Simulation summary

| crystal | space group | system | functional | remark | result |
|---|---|---|---|---|---|
| SrZrO3 | Pnma | +1% isotropic strain within the (100) plane | r2SCAN | - | mean electron mass 0.68 electron masses |
| Al2OTe2 | Imm2 | - | HSE06 | - | elastic Debye temperature 220.0 K |
| NaLi3Nb4O12 | Im-3m | - | SevenNet-0 (machine-learned potential) | without LO-TO splitting | top optical phonon 899 cm⁻¹ |
| BiSb3SeTe5 | - | sheet, +4% uniaxial strain in its plane, at right angles to a shortest lattice vector, other dimensions held | PBEsol | - | hole mass (harmonic mean over directions) 0.362 m_e; energy relative to the unstrained cell 8.845 meV/atom; uniaxial stress, positive in tension 2.217 N/m |
| GeH3BCl5AsSi | P21/m | under 1 GPa pressure | r2SCAN+D3(BJ) | - | lattice constant a 8.044 Å; lattice constant b 6.603 Å; lattice constant c 10.10 Å; density 2.294 g/cm³; mean distance to the nearest neighbour 1.779 Å; mean distance from the As site to its first shell of neighbours 1.917 Å |
| CO2 | Pbcn | under 8 GPa pressure | HSE06+D3 | - | longest distance from C to its first shell of neighbours 1.158 Å; change in volume -30.78 % |
| BaAg2PbSi | I4mm | - | PET-OMat-S (machine-learned potential) | - | lowest optical phonon at the zone centre (negative if imaginary) 18.25 cm⁻¹ |
| IrAu3 | Pm-3m | - | PBEsol | - | density of states within about 0.2 eV of the Fermi level 0.753 states/eV per atom; mean Fermi velocity 3.690 10⁵ m/s |